Simulation summary

Formula; Symmetry; System; Theory; Remark; Result
bare Al(111) surface; -; ordered monolayer of the thiol C6H5F9S (R-SH → RS* + ½ H2, R = 1H,1H,2H,2H-perfluorohexyl); optB88-vdW on rev-vdW-DF2 geometries; "not checked against measurements; a thicker slab binds a little more weakly; a small difference, which magnifies errors"; "differential reaction energy per molecule from 2.42 to 2.90 molecules/nm² (negative = favorable) -2.5 eV; differential reaction energy per molecule from 2.90 to 3.63 molecules/nm² (negative = favorable) -2.3 eV"
O vacancy with added F near the interface of SiO2 on the polar faces of 4H-SiC; -; 5.0 Å into the a-SiO2 from interface 1, (0001) Si face of 4H-SiC in contact with SiO2; HSE06; "one site in one model; this method missed its lab check"; "(+1/0) charge transition level above the VBM of 4H-SiC 2.36 eV; (0/-1) charge transition level above the VBM of 4H-SiC 3.11 eV"
MoO2 on Mo(321); -; simulation cell of 1.11 nm² in the surface plane; r²SCAN+rVV10//rev-vdW-DF2; "not checked against measurements; at best metastable in rev-vdW-DF2"; "mean energy of adsorption per adsorbed species at 9.0 nm⁻² (more negative = stronger binding, zero = unbound) -6.75 eV; mean energy of adsorption per adsorbed species at 10.8 nm⁻² (more negative = stronger binding, zero = unbound) -5.87 eV"
hexagonal lanthana; P-3m1, #164; complex formed by Hf on the La site and N on the O site, charge +1, spin 1/2, on the O site with 6 La at a mean 2.73 Å, about C1 symmetry, nucleus: La with 7 O at 2.35 to 2.85 Å, 4.83 Å from the atom with the most spin; HSE06; this charge is never the stable one; "spin-up minus spin-down electron count in the atom's Voronoi cell 0.002 electrons; N_p↑ − N_p↓ in the atom's PAW sphere 0.001 electrons"
cubic magnesium aluminate; Fd-3m, #227; spinel structure, tensile strain along [100], other stress components free to relax; r²SCAN; past the first instability in r2SCAN; "min. Al-O distance at max. stress (neighbors defined at zero strain) 1.85 angstrom; d_max(Al–O) at peak stress over pairs that are neighbors at zero strain 2.32 angstrom; min. Mg-O distance at max. stress (neighbors defined at zero strain) 2.02 angstrom; d_max(Mg–O) at peak stress over pairs that are neighbors at zero strain 2.02 angstrom"
OH/H-terminated Ge(100)-(2×1) (one of each per dimer, all OH on the same side of the dimer row); -; Xe atom (no bond to the surface) of reacted XeF2 (split into Xe (with no bond to the surface) and 2 × F (on Ge)), surface concentration Γ = 0.78 nm⁻²; r²SCAN on r²SCAN+rVV10 geometries; other products may be lower; "initial-state Bader charge of Xe (no core hole) 0.01 e; Bader charge of Xe with the core hole (hole charge included) 0.96 e; Bader electrons gained by the adsorbate upon core-hole creation (overestimates the charge transfer) 0.07"
cubic AlSc; Pm-3m, #221; freestanding 0.47-nm-diameter nanowire oriented along the [100] direction, 3 atoms per unit cell, composition Al2Sc; r²SCAN; "this method missed its lab check on elements' work functions; the relaxation wasn't fully converged; magnetic here, unlike the bulk, perhaps spuriously"; work function 3.45 eV
Si–H oxidation in SiH(GeH3)2–H (SiGe cluster model) by H2SO5(aq); -; microsolvated by 3 additional waters, 1 M etchant with its components preassociated, oxidation in a single step; LC-ωPBE-D3(BJ)/SMD//B3LYP-D4; "this method missed its lab check; B3LYP-D4 and ωB97M-V disagree, so the saddle may be misplaced"; "Gibbs free energy barrier at 25 °C (largest rise from the reactants or any preceding minimum) 152.2 kJ/mol; log10 of the Eyring rate constant per bond (s⁻¹) at 25 °C and 1 M preassociated etchant -13.9"
wurtzite-structure Zn0.67Mg0.33O with 8.33% of its cation sites occupied by Ca; -; σ = 0, Zn28Mg16Ca4O48 SQS (one configuration), homogeneous P reversal, wurtzite → h-BN-like → inverted wurtzite; LDA; not checked against measurements; "polarization reversal barrier 42.3 meV per formula unit; total energy change on polarization reversal with the dopant configuration frozen 0.1 meV per formula unit; P_s along c (ΔP/2) 79.7 μC cm⁻²"
shorted metal-ferroelectric-metal structure of Pca2_1 Hf0.5Zr0.5O2(001) with Ti-terminated TiN(111) as top and bottom electrodes; -; 8 cation planes thick, ordered alloy, rock-salt TiN strained to fit the film, abrupt single-domain model, polarization counted from cubic fluorite, with Y in place of all the outermost cations and 1/2 O removed for each outermost cation at its top interface, polarized toward the top interface; r²SCAN+rVV10; not checked against measurements; normal component of the electric field within the film (negative if directed against the polarisation) -1.8 MV/cm
amorphous In-Ga-Zn oxide (In:Ga:Zn = 1:2:1); -; "O atom (neighbours Ga at 1.85 Å (which has 4 O), Ga at 2.03 Å (5 O), In at 2.21 Å (4 O); 3.55 Å from the defect) at an O vacancy with one H 3.4 Å away (charge 0; as H on metal; the missing O was bonded to 1 In, 2 Ga and 1 Zn; the metals nearest to the vacant site are In at 1.8 Å, Zn at 2.0 Å, Ga at 2.5 Å, Ga at 3.2 Å and Ga at 3.3 Å)"; HSE06 on r²SCAN geometries; "a learned potential made the glass; this form is never the stable one in HSE06"; "integrated s spin density within the atom's PAW sphere 0.004 electrons; n_p↑ − n_p↓ within the atomic PAW sphere 0.054 electrons"
α-Ga2O3 (R-3c) with Ce on 1.56% of the Ga sites (6.5×10²⁰ cm⁻³); -; periodic array of neutral dopants, at the undoped r2SCAN lattice, no spin-orbit coupling; LAK on r²SCAN geometries; "not checked against measurements; dopant states pin the Fermi level, so the carrier count is an estimate"; E_F − E_C 0.252 eV